Computed values

Formula; Theory; Remark; Surface reaction energy ΔE, each adsorbate in its own cell [eV]
dissociation of adsorbed Mo(OH) into MoO* and H* on Si-terminated t-MoSi₂(112) (tetragonal); RPBE//rev-vdW-DF2; this method puts whole depositions too far uphill; -0.23
the reaction NHN* → NH* + N* on Ru(10-11); r2SCAN+rVV10//rev-vdW-DF2; not checked against measurements; -1.84